First-principles data

Zr₅Ru₄In (P4/mmm) was studied in DFT-HSE06, where its volume equals 18.1 Å³ per atom.

Within DFT-r2SCAN, Hf₂Ti₄NiSb (Pm) is found to have a length of lattice vector a of 5.187 Å, a b-axis lattice constant of 5.163 Å, a c lattice constant of 5.251 Å, a volumetric mass density of 8.607 g/cc, an average nearest-neighbor distance of 2.583 Å and a ∠(a, c) of the conventional cell of 90.29 deg.

Within DFT-PBEsol, CrAu₃ (I4/mmm) is found to have a formation enthalpy of 0.05 eV atom⁻¹.

Within r²SCAN+D3(BJ), C18H12N4 (P-1) (at 1.5 GPa) is found to have a conduction-band effective mass of 0.85 m₀.

Within rMS-RPBEl, GeSi₃C₃Sn (P3m1) (-1% [0001] uniaxial strain) is found to have an average DOS within approximately ±0.4 eV of the Fermi level of 0.118 states/eV per atom, a ΔE vs. the undeformed cell of 1.226 meV per atom and a stress along the uniaxial loading direction (positive for tension) of -3.034 GPa.

C4H6N2Te2Ge (Pmmn) was studied in DFT-r2SCAN (remark: doubtful: it includes the strain energy of another functional's geometry), where its formation enthalpy equals 0.09 eV atom⁻¹.

Within DFT-PBEsol, V₃Nb₅ (P4/mmm) is found to have a volume of 15.8 Å³ per atom.

Within optB88-vdW, AuGe₄BiSb₄ (P2) (3 GPa) is found to have a computed electronic band gap of 0.00 eV.

Within r²SCAN+D3(BJ), C12H16CdN2O8 (C2/m) is found to have a shortest C–X distance (X in the first shell) of 1.081 Å and a longest C bond length in the first coordination shell of 1.500 Å.

Cu₃CdO₄ (R3̄m) was studied in vdW-DF (remark: doubtful: it includes the strain energy of another functional's geometry), where its formation enthalpy equals -0.63 eV atom⁻¹.

ZnHg₃S₄ (P4̄3m) was studied in DFT (LDA), where its volume equals 23.1 Å³ per atom.

NbVIr₁₀ (C2/m) (with the lattice vectors of ZrNbIr₁₀) was studied in r²SCAN+SOC, where its average DOS within approximately ±0.4 eV of the Fermi level equals 0.718 states/eV per atom.

Within DFT-HSE06, Sr2TiMoO6 (Fm-3m) is found to have a computed electronic band gap of 0.00 eV.

Cu₂CdSiSe₂Te₂ (C2) was studied in DFT-PBEsol, where its volume equals 24.5 Å³ per atom.

Lu2TiNbO7 (Cmcm) was studied in DFT-r2SCAN, where its computed electronic band gap equals 0.65 eV.

VNi (P4/mmm) (+1% uniaxial strain along [001]) was studied in rSCAN, where its average DOS within approximately ±0.2 eV of the Fermi level equals 0.872 states/eV per atom and its average Fermi velocity equals 3.763 10⁵ m/s.